DFT results

HSE06 hybrid DFT gives interstitial Si near the interface of SiO2 on Si3N4 (6.6 Å into the amorphous Si3N4 from interface 2, bonded to 4 N at charge +4, bonded to 1 H + 2 N + 1 Si at charge -2) (remark: one site in one model; a metastable level; its rebonding leaves an atom further out short of a bond; the defect moves or rebonds away from this site; not converged with the cell's size; this method missed its lab check) a (+2/+1) charge transition level above the a-Si3N4 VBM of 2.13 eV, a depth of the (+2/+1) defect level below the conduction band edge of amorphous Si3N4 of 2.31 eV, a (+2/+1) charge transition level above the a-SiO2 VBM of 4.47 eV, a depth of the (+2/+1) defect level below the conduction band edge of amorphous SiO2 of 3.00 eV, a (+1/0) charge transition level above the a-Si3N4 VBM of 1.71 eV and a depth of the (+1/0) defect level below the conduction band edge of amorphous Si3N4 of 2.73 eV.